| Formula | Space group | System | Functional | Remark | Surface energy (at mid-range chemical potentials) [J/m²] |
|---|---|---|---|---|---|
| tetragonal vanadium trialuminide (VAl3) | I4/mmm, tetragonal | (101) surface, outer planes as cut: Al/V/Al/Al at depths of 0.0/0.9/1.7/2.6 Å, axes: 3.8 × 3.8 × 8.3 Å | RPBE//rev-vdW-DF2 | not checked against measurements | 2.06 |